With DFT (r2SCAN), we obtain for cesium neodymium tetraphosphate (space group P2₁) a maximum TSM electromechanical coupling k² of 0.5 %, a max. e31,f (clamped film) of 0.15 C/m2 and a maximum energy harvesting figure of merit of 0.4 GPa.

With DFT (r2SCAN), we obtain for ordered Cd₀.₂Zn₀.₈Se (space group R3m) a maximum TSM electromechanical coupling k² of 0.1 %, a max. e31,f (clamped film) of 0.06 C/m2 and a maximum energy harvesting figure of merit of 0.04 GPa.